DFT results

YbScRh<sub>2</sub>Te<sub>2</sub> in P-4m2, (001)-plane biaxial strain: +1%
functional: r2SCAN-L
volume per atom: 22 Å^3/atom

ZrNb3CrN5 in R3m
functional: MACE-MPA-0 (machine-learned potential)
E<sub>f</sub>: -1.0 eV atom⁻¹

KScSSe in R3m
functional: SevenNet-l3i5 (machine-learned potential)
volume per atom: 25 Å^3/atom

YGa<sub>3</sub> in Pm-3m
functional: HSE06 hybrid DFT
average DOS within approximately ±0.4 eV of the Fermi level: 0.375 states/eV per atom

Ni<sub>2</sub>B in I4/mcm
functional: DFT-LDA
average DOS within approximately ±0.2 eV of the Fermi level: 0.607 states/eV per atom

Pt4S in P-421c, at 10 GPa
functional: LDA+SOC
average DOS within approximately ±0.2 eV of the Fermi level: 0.485 states/eV per atom

Rb<sub>3</sub>TcO<sub>4</sub> in I-42m
functional: MACE-MPA-0 (machine-learned potential)
volume per atom: 22 Å^3/atom

Sn3Si3N8 in C2, +1% uniaxial strain along [001]
functional: PET-OMat-S+D3(BJ) (machine-learned potential)
E<sub>strain</sub>: 0.548 meV/atom
longitudinal stress in uniaxial tension (+) or compression (−): 1.443 GPa

TiMo<sub>3</sub>N<sub>4</sub> in P2/m, (001)-plane biaxial strain: +4.5%
functional: DFT (PBEsol)
average DOS within approximately ±0.2 eV of the Fermi level: 0.489 states/eV per atom
E<sub>strain</sub>: 75.91 meV/atom
mean in-plane stress σ<sub>∥</sub> (positive = tensile): 25.75 GPa

Sr<sub>2</sub>Cu<sub>2</sub>MgO<sub>2</sub>Se<sub>2</sub> in I4/mmm, pressurized to 16 GPa
functional: TASK
calculated bandgap energy: 2.8 eV

C<sub>2</sub>H<sub>6</sub>Cl<sub>5</sub>TaTe in Cmc2<sub>1</sub>, pressurized to 1 GPa
functional: RS-DDH
calculated bandgap energy: 3.5 eV

CdHg<sub>2</sub>S<sub>2</sub>Se in Cmc2<sub>1</sub>, pressurized to 4.5 GPa
functional: B3LYP
calculated bandgap energy: 1.3 eV

CsMg<sub>2</sub>Cd<sub>2</sub>As<sub>3</sub> in Pmmm
functional: WC
electron effective mass: 0.09 m0

Ca<sub>2</sub>Lu<sub>3</sub>ScO<sub>8</sub> in Cm
functional: r2SCAN meta-GGA
electron effective mass: 0.85 m0

Cu<sub>2</sub>Ge in P-62m
functional: HSE06 hybrid DFT
remark: doubtful: it includes the strain energy of another functional's geometry
energy per atom referenced to the Fm-3m structure: -16.77 meV/atom

Ag2AlInO4 in P2/m
functional: DFT (PBEsol)
remark: doubtful
static relative permittivity: 10